[DFT (r2SCAN)] Fe7SnN2 [P4/mmm], (101) surface, outermost layer Fe (out of Fe2N), subsurface 2 Fe and, on the other side, outermost layer FeN (out of Fe2N), subsurface FeSn, Fe2N and 2 Fe: avg. surface energy γs = 1.48 J m-2, directionally averaged mean tensile surface stress f = 0.5 N/m
[DFT (r2SCAN)] YAgHfS4 [Imma], (001) surface, outermost layer Hf2S4, subsurface Ag and, on the other side, outermost layer Ag, subsurface 2 S: avg. surface energy γs = 0.58 J m-2, E − E_VBM of occupied surface states = 0.45 eV, directionally averaged mean tensile surface stress f = 0.6 N/m
[DFT (r2SCAN)] MgNb2O4 [Pbcm], (011) surface, outermost layer Nb, subsurface 2 O and, on the other side, outermost layer 2 O, subsurface MgNb: avg. surface energy γs = 2.23 J m-2, directionally averaged mean tensile surface stress f = 2.0 N/m
[DFT (r2SCAN)] ε-tantalum mononitride [P-62m], (11-20) surface, outermost layer 2 N, subsurface N and, on the other side, outermost layer 3 Ta, subsurface N: avg. surface energy γs = 2.90 J m-2, directionally averaged mean tensile surface stress f = 2.8 N/m